Crystal, System, Functional, Remark, Result
amorphous SiO₂ with 4.1 OH/nm², "reaction O-H* + Ru(EtCp)2 → O-Ru(EtCp)* + EtCpH (Ru(EtCp)2 = bis(ethylcyclopentadienyl)ruthenium) at a full inhibitor layer of tris(dimethylamino)(methyl)silane (bound by SiMe(NMe2)3 + H* → SiC5H15N2* + C2H7N; 1.4 per nm²), less one molecule per cell,, cell footprint 1.45 nm², gas pressure set to 10 Pa", transition-state theory on r²SCAN+rVV10, not checked against measurements; one patch of a glass that a learned potential made; the slab has a lower form; with estimated vibrations, decadic logarithm of the rate constant for release of the gaseous product from the surface in s⁻¹ at 250 °C 0.1; log10 of the reactive sticking coefficient at 250 °C -15.3
amorphous HfO2 with 6.7 OH per nm², "reaction [C6H5N]H* + Y(MeCp)3 → [C6H5N]Y(MeCp)2* + MeCpH (Y(MeCp)3 = tris(methylcyclopentadienyl)yttrium) at a full inhibitor layer of aniline (bound by aniline + OH* → C6H6N* + H2O; 4.2 per nm²), 1.19 nm² cell", r²SCAN+rVV10, "not checked against measurements; from a constrained structure, not a true saddle; one patch of a glass that a learned potential made", "transition-state level, with the zero of energy at the separated reactants 2.90 eV; reaction barrier from the adsorbed state 3.77 eV"
bare W(110), "tetraisopropoxohafnium adsorbed on a full inhibitor layer of butanethiol (bound by BuSH → C4H9S* + ½ H2; 6.1 per nm²), 1.48 nm² cell", transition-state theory on r²SCAN+rVV10, not checked against measurements; with estimated vibrations, "log10[k_des,mol (s⁻¹)] at 150 °C 12.6"
bare Ru(0001), "reaction Ru(acac)2(CO)2 → Ru(acac)2(CO)* + CO* (Ru(acac)2(CO)2 = bis(acetylacetonato)dicarbonylruthenium) at a full inhibitor layer of bis(dimethylamino)dimethylsilane (bound by SiMe2(NMe2)2 → SiC6H17N2* + ½ H2; 1.9 per nm²), less one molecule per cell,, 1.57 nm² cell, gas at 10 Pa", transition-state theory on optB88-vdW//r²SCAN+rVV10, not checked against measurements; with estimated vibrations, "Arrhenius activation energy Ea with the adsorbed state as initial state, T = 250 °C 0.15 eV; log10 of the first-order rate constant for reaction of the adsorbed species, in s⁻¹, at 250 °C 11.7; log10(k_rev/s⁻¹) at 250 °C 7.5; log10 of the forward rate per site in s⁻¹ at 250 °C, ignoring the reverse reaction 4.1"
TiN(100) (clean surface), "reaction [C8H18O3P]* + Ru(tmm)(CO)3 → [C8H18O3P]Ru(tmm)(CO)2* + CO (Ru(tmm)(CO)3 = tricarbonyl(trimethylenemethane)ruthenium) at a full inhibitor layer of octylphosphonic acid (bound by OctPO3H2 → PC8H18O3* + ½ H2; 5.0 per nm²), 1.78 nm² supercell", rev-vdW-DF2//r²SCAN+rVV10, "not checked against measurements; from a constrained structure, not a true saddle", "transition-state level, with the zero of energy at the separated reactants 4.35 eV; reaction barrier from the adsorbed state 4.65 eV"
bare Cu(110) surface, "tricarbonyl(trimethylenemethane)ruthenium adsorbed on a full inhibitor layer of aniline (bound by aniline → C6H6N* + ½ H2; 3.7 per nm²), less one molecule per cell,, 1.08 nm² supercell", r²SCAN+rVV10, -, "shortest adsorbate–surface O–Cu distance (O of the adsorbate, Cu of the surface) 2.32 Å; Ru height of the precursor above the pristine layer's top heavy atom -0.2 Å; Bader charge of the adsorbate -0.07 e"
bare Mo(110), "reaction C2H5* + H2 → C2H6 + H* at a full inhibitor layer of iodoethane (bound by EtI → C2H5* + I*; 2.6 per nm²), 1.54 nm² cell, gas at 10 Pa", transition-state theory on rev-vdW-DF2//r²SCAN+rVV10, r2SCAN+rVV10 missed its lab check on layers' densities and losses; a lower path may exist; the saddle may be that of another motion, "Arrhenius activation energy Ea with the adsorbed state as initial state, T = 250 °C 0.55 eV; log10 of the first-order rate constant for reaction of the adsorbed species, in s⁻¹, at 250 °C 4.5; log10(k_rev/s⁻¹) at 250 °C -0.3; log10 of the reactive sticking coefficient at 250 °C -7.5"